DFT (r2SCAN) run on KAg2F6 [P4/mmm] finished: nearest-neighbour Ag–F distance = 2.05 Å, nearest-neighbour K–F distance = 2.86 Å